Simulation summary

Formula; Space group; Case; Functional; Remark; Quadrupole coupling eQVzz/h of ⁴⁷Ti [MHz]
rutile TiO2; P42/mnm; Os on Ti's site, charge +3, spin 1/2, about D2h symmetry, nucleus: Ti with 6 O at 1.91 to 2.09 Å, 3.64 Å from the atom with the most spin, mean of 4 alike; PBEsol on HSE06 geometries; "not checked against measurements; the sign means little, as η is near 1"; -20.6